DFT results

We ran PBEsol on AuCNS (C2/c) and found that its hole mass (harmonic mean over directions) is 0.931 m_e.
When monoclinic V3Co7(100) surface (C2/m) (12.4-Å-thick slab) is calculated with r²SCAN+rVV10 (remark: doubtful), the surface energy is 2.58 J/m2.
When rhombohedral Zn7S2Te5 (R3m) is calculated with Stillinger-Weber (force field), the elastic constant C44 is 24.76 GPa and the Poisson's ratio (Hill average) is 0.329.
When an isolated sheet of monoclinic InGa2Te3 (Cm) (1L nanosheet) is calculated with HLE16, the calculated smallest direct gap is 1.823 eV.